Simulation summary

| Compound | System | Theory | Remark | Zn 1s binding energy shift without final-state effects, relative to the Zn average in the defect-free film [eV] | Zn 1s binding energy shift without final-state effects, relative to the same atom in the absence of the defect [eV] |
|---|---|---|---|---|---|
| a-In–Ga–Zn–O with cation ratio In:Ga:Zn = 1:1:4 | Zn atom (bonded to 4 O; 3.91 Å from the defect) at interstitial H (charge -1; as a hydroxyl; nearest metals Zn at 2.4 Å, Ga at 2.6 Å, Zn at 2.6 Å, Ga at 2.7 Å and Zn at 2.8 Å) | DFT-r2SCAN | not checked against measurements; a learned potential made the glass; the structure isn't a minimum in HSE06; it may ionize in a larger cell; metals trap two of the electrons, and in HSE06 such forms are almost never as stable as charge +1; includes a lasting rearrangement of the glass; without the cell's charged background, about 0.2 eV higher per unit of positive charge; with the core hole its sign may differ | 0.41 | -0.01 |
| a-GaZnO (Ga:Zn = 1:5) | Zn atom (bonded to 4 O; 3.24 Å from the defect) at an O vacancy holding one H (charge -1; as H on metal; the missing O was bonded to 1 Ga and 3 Zn; nearest metals Ga at 1.7 Å, Zn at 1.8 Å, Zn at 2.3 Å, Zn at 2.6 Å and Zn at 3.1 Å) | DFT-r2SCAN | not checked against measurements; a learned potential made the glass; it may ionize in a larger cell; metals trap two of the electrons, and in HSE06 such forms are almost never as stable as charge +1; without the cell's charged background, about 0.2 eV higher per unit of positive charge; with the core hole its sign may differ | -0.56 | 0.07 |
| a-InZnO (In:Zn = 1:1) | Zn atom (bonded to 4 O; 3.55 Å from the defect) at an O vacancy holding one H (charge -1; as H on metal; the missing O was bonded to 1 In and 3 Zn; nearest metals Zn at 2.2 Å, Zn at 2.2 Å, Zn at 2.2 Å, In at 2.3 Å and Zn at 2.7 Å) | DFT-r2SCAN | not checked against measurements; a learned potential made the glass; it may ionize in a larger cell; metals trap two of the electrons, and in HSE06 such forms are almost never as stable as charge +1; without the cell's charged background, about 0.2 eV higher per unit of positive charge; with the core hole its sign may differ | -0.30 | 0.13 |
| reduced-density amorphous InGaZnO4 (ρ = 5.53 g cm⁻³) | Zn atom (bonded to 5 O; 2.53 Å from the defect) at interstitial H (charge +1; as a hydroxyl; nearest metals Ga at 2.3 Å, Zn at 2.4 Å, Zn at 2.5 Å, Zn at 2.5 Å and Ga at 2.9 Å) | DFT-r2SCAN | not checked against measurements; a learned potential made the glass; without the cell's charged background, about 0.2 eV higher per unit of positive charge; with the core hole its sign may differ | -0.09 | -0.22 |